Computed values

Task: estimate the DFT-LDA result for KBaP [F-43m] (remark: without LO-TO splitting).
Answer: highest phonon wavenumber at q = 0 (without LO–TO splitting) 198 cm-1

Q: What does PBEsol+DMFT give for A15 V3Ir [Pm-3n]?
A: The largest long-lived d-shell local moment in the paramagnetic state is 0.140 μB, the maximum equal-time d-shell moment is 1.853 μB and the m*/m_band is 1.227.

Q: What does GW (G0W0@HSE06) give for 8H-SiC [P63mc] (+3.6% shear strain between [11-20] and [1-100])?
A: The energy at which optical absorption first reaches 10 per micrometre is 5.751 eV, the reflectance at 589 nm is 18.83 %, the 589 nm refractive index is 2.533, the k at 589 nm is 0.000, the 193 nm refractive index is 3.674 and the k at 193 nm is 0.494.
When unstrained SiC (α, 6H, P63mc) is measured, the refractive index is 2.67.

Task: estimate the DFT-LDA result for K2MnBr4 [I4/mmm, no. 139] (remark: not the ground state).
Answer: net spin moment 0.71 μ_B/atom

Task: estimate the DFT (PBEsol) result for ScGaO3 [P63/mmc, no. 194] (same cell size and shape as ScInO3).
Answer: CBM effective mass 0.24 m_0

Q: What does rev-vdW-DF2 give for RhSeSO8 [Cm, no. 8]?
A: The volume is 13.7 Å3/atom.

Q: What does HSE06 hybrid DFT give for Rb3TcO4 [I-42m] (+2% uniaxial strain along [100])?
A: The calculated smallest valence-to-conduction band gap at the same k-point is 2.611 eV, the energy relative to the unstrained structure is 1.113 meV per atom and the stress along the uniaxial loading direction (positive for tension) is 0.876 GPa.

Task: estimate the DFT-LDA result for ordered ZrI2.5Br0.5 [Amm2, no. 38] (same cell size and shape as Zr2I5Cl) (remark: doubtful: a control may not isolate what it is meant to, or may not be quite as described).
Answer: calculated energy gap 0.00 eV

Q: What does DFT (PBEsol) give for TiFe4In [F-43m, no. 216] (ε_biax = +1.6% in the (111) plane) (remark: doubtful)?
A: The net spin moment is 1.01 μ_B/atom.

Q: What does TM give for ordered Mg0.5Hg0.5Se [P-4m2, no. 115]?
A: The E_f is -0.67 eV atom⁻¹.

Task: estimate the HSE06 hybrid DFT result for Pt [R-3m, no. 166] (ε_biax = +1% in the (0001) plane).
Answer: D(E) averaged from about 0.2 eV below to about 0.2 eV above EF 1.222 states/eV per atom, mean Fermi speed 5.243 10⁵ m/s, energy relative to the unstrained structure 4.114 meV per atom and direction-averaged in-plane stress σip (positive for tension) 3.833 GPa

Q: What does r2SCAN meta-GGA give for Ge2SnTe4 [C2/m, no. 12] (ε_biax = -0.8% in the (001) plane)?
A: The largest Te–ligand distance in the first coordination shell is 3.104 Å and the out-of-plane strain normal to (001) is 0.795 %.

Q: What does HSE06+D3 give for NaTlBr2Cl2 [Cm]?
A: The calculated smallest valence-to-conduction band gap at the same k-point is 2.871 eV.

Task: estimate the MACE-MPA-0 (machine-learned potential) result for ordered HgSe0.125Te0.875 [R3m, no. 160].
Answer: E_f -0.19 eV atom⁻¹

Q: What does DFT (PBEsol) give for Sc2Pt6B [Fm-3m, no. 225] (remark: doubtful: the cell is unstable against strain in DFT)?
A: The elastic stiffness coefficient c11 is 266.0 GPa, the elastic stiffness coefficient c12 is 198.7 GPa and the elastic stiffness coefficient c44 is -75.32 GPa.

Q: What does DFT (PBEsol) give for ZrV2C [Cmcm, no. 63] (ε_biax = +2.4% in the (010) plane)?
A: The calculated energy gap is 0.00 eV.